Computed values

## WMoO6 (P4/nmm), at 10 GPa
PBE results
remark: doubtful: the gap is so narrow that the bands may be inverted
hole effective mass (harmonic mean over directions): 1.538 mₑ

## GaVC2 (#156)
RPBE results
remark: doubtful
hole effective mass (harmonic mean over directions): 0.805 mₑ